Simulation summary

## triclinic NiBiAsO5 (space group P-1, #2)
r²SCAN results
magnetic moment: 0.0 μB/atom

## ScInN2 (space group C2/m), -0.8% uniaxial strain along [001]
PBE results
longest distance from Sc to its first shell of neighbours: 2.312 Å
mean transverse strain: 0.198 %

## tetragonal YCrAsS (space group P4/nmm, #129)
PET-OMat-S (machine-learned potential) results
remark: doubtful: it relaxed to a cell whose proportions differ from the given one's by over 8%
shear modulus (Hill average): 17.98 GPa
Young's modulus (Hill average): 47.24 GPa
Poisson's ratio (Hill average): 0.313
longitudinal speed of sound in a polycrystal: 3.674 km/s
transverse speed of sound in a polycrystal: 1.915 km/s
elastic Debye temperature: 231.3 K

## orthorhombic ordered In0.6Al0.4P0.4Sb0.6 (space group Imm2, #44)
PBE results
volume: 30 Å³/atom